Calculated properties

r2SCAN ΔSCF gives an In atom (with a share of the trapped electrons; neighbours O at 2.07, 2.17, 2.21 and 2.23 Å; nearest metal Zn at 3.04 Å; 1.83 Å from the defect) at an O vacancy holding one H (charge -1; as H on metal; the missing O was bonded to 1 Ga and 2 Zn; nearest metals In at 1.6 Å, In at 1.8 Å, Zn at 1.9 Å, Zn at 3.5 Å and In at 3.6 Å) in non-crystalline In–Ga–Zn oxide with [In]:[Ga]:[Zn] = 5:1:3 (remark: not checked against measurements; a learned potential made the glass; it may ionize in a larger cell; metals trap two of the electrons, and in HSE06 such forms are almost never as stable as charge +1; without the cell's charged background, about 0.2 eV higher per unit of positive charge) an In 3d core-level binding energy shift relative to the In average in the defect-free film of -0.55 eV. DFT (PBEsol) predicts that wurtzite-type GaN with indium substituted on 33.3% of the cation sites ((0001) thin film, +1% epitaxial strain, one Ga32In16N48 SQS supercell, lowest unconstrained path found for ferroelectric switching of 48 f.u.) (remark: not checked against measurements) has a barrier height for polarization switching of 97.2 meV per formula unit. HSE06-D3(BJ)//r2SCAN+rVV10 gives MoCl5 adsorbed on a full inhibitor layer of pyrrole (bound by pyrrole + OH* → C4H4N* + H2O; 2.7 per nm²), less one molecule per cell, on amorphous Al2O3 with 7.2 OH per nm² (1.11 nm² cell) (remark: not checked against measurements; its electronic state is in doubt; one patch of a glass that a learned potential made; the slab has a lower form) an E_ads of the molecule (negative = bound) of -1.79 eV. RPBE on rescaled rev-vdW-DF2 geometries predicts that a single Ni_Co defect in the first atomic layer of CoSi2(110) (Co/Si termination) (remark: the same calculation in rev-vdW-DF2 missed its lab check on pure metals) has a substitution energy (Ni taken from ferromagnetic solid Ni, Co returned to ferromagnetic solid Co) of -0.16 eV and a seg. energy (ref. like site at depth 3.8 Å, negative favors this site) of -0.20 eV. ωB97M-V/SMD//B3LYP-D4 predicts that the intermediate in the aqueous oxidation of the Si-Si bond of SiH2(OH)-SiH2OH (a cluster model of silicon) by HO2⁻ (3 further explicit waters, etchant at 1 mol/L, multistep oxidation; at this point: adduct) has a Si-Si WBO (bond to leaving group) of 0.91, a q_IAO(central Si) of 0.84 e and a q_IAO(leaving Si) of 0.75 e. ωB97X-D3(BJ) predicts that gas-phase ligand exchange between TaCl5 and SiH(CH3)3 to form TaHCl4 and SiCl(CH3)3 has a Ta–Cl bond distance (reacting bond, first reactant) of 2.27 Å, a Mayer bond index for the Ta-Cl bond that reacts in the first reactant of 1.22, a Hirshfeld partial charge on the Ta atom of the first reactant of 0.61 e, a reacting Si-H bond distance in reactant 2 of 1.49 Å, a second-reactant Mayer bond order for the Si–H bond that undergoes reaction of 0.94 and a Hirshfeld charge on Si in the second reactant of 0.36 e. LAK on r2SCAN geometries predicts that a hydroxyl's H at interstitial H (charge +1) in low-density amorphous InGaZnO4 (4.75 g/cm³) (remark: such values missed their lab check, which had only other elements; a learned potential made the glass; some sites aren't minima in HSE06; some sites include a lasting rearrangement of the glass) has a ²H quadrupole coupling e²qQ/h (C_Q), average magnitude over 32 sites of 0.253 MHz, a ²H nuclear quadrupole coupling constant C_Q (absolute value, minimum over 32 sites) of 0.111 MHz, a highest absolute value of C_Q(²H) across 32 sites of 0.313 MHz, a standard deviation (1σ) of the magnitude of the ²H quadrupolar coupling constant C_Q over 32 sites of 0.050 MHz, an unsigned quadrupolar coupling C_Q of the ²H nucleus, average of the 4 sites where its oxygen atom has bonds to 1 Ga and 1 Zn of 0.242 MHz and a size of the quadrupole coupling C_Q of ²H (mean over the 4 sites where its O is bonded to 2 In) of 0.289 MHz. DFT (PBEsol) predicts that wurtzite AlN with In on 8.33% of the cation sites and Y on 8.33% of the cation sites (stress-free, one quasi-random Al40In4Y4N48 cell, single domain) (remark: the same calculation in r2SCAN+rVV10 missed its lab check) has a d33 piezoelectric coefficient of 7.8 pm/V, a d31 piezoelectric coefficient of -3.3 pm/V, a d15 piezoelectric coefficient of -4.3 pm/V and a thin-film piezoelectric coefficient d33,f along c, substrate-clamped of 5.34 pm/V. RPBE//r2SCAN+rVV10 predicts that a neutral Si atom on Ge's site in clean Ge(001)-2×1 (1.28 nm² cell) (remark: r2SCAN+rVV10 missed its lab check) has an E(top layer) − E(layer 9) of 0.26 eV, a ΔE(9→2), negative when favorable of 0.06 eV, an E_seg(9→3), inter-row site, negative = favourable of 0.04 eV, an energy change on moving the atom from the ninth to the third layer, beneath a dimer row of -0.02 eV, an E_seg, 9th → 4th layer, between dimer rows (negative if favorable) of 0.04 eV and an energy of the atom in the fourth layer under a dimer row relative to the ninth layer of -0.03 eV. harmonic transition-state theory on RPBE//rev-vdW-DF2 predicts that the reaction Ti(CH3)Cl2* → Ti(CH3)Cl* + Cl* on Al-terminated γ-TiAl(110) (remark: may include the slab's own magnetism; no saddle was found on the path) has a log₁₀ of the forward rate constant kf (s⁻¹) at 200 °C of 10.3, a log₁₀ of the forward rate constant kf (s⁻¹) at 300 °C of 11.0, a log₁₀ of the forward rate constant kf (s⁻¹) at 400 °C of 11.5 and a log10 kb (s⁻¹ per site, unit coverages) at 300 °C of 12.9. r2SCAN+rVV10 on rescaled rev-vdW-DF2 geometries predicts that interstitially dissolved B in the subsurface region of NiAl(110) terminated by Al and Ni (areal boron concentration 1.4 nm⁻², lowest-energy configuration with the atom 2.15–4.3 Å below the surface) (remark: the same calculation in rev-vdW-DF2 missed its lab check on pure metals; a whole plane shifted sideways, so it may depend on the slab's size) has a solution energy of boron with respect to gaseous BH3 less 3/2 H2 (exothermic negative) of 1.58 eV and an E_rel with respect to B_ads of 1.89 eV. PBE0-D3(BJ)//ωB97X-D3(BJ) predicts that dissociative electron attachment to gas-phase ZrCl3(NSi2H6) yielding rearranged ZrCl2(NSi2H6)⁻ and Cl (remark: not checked against measurements) has a thermodynamic energy threshold E_thr at 0 K of 3.72 eV.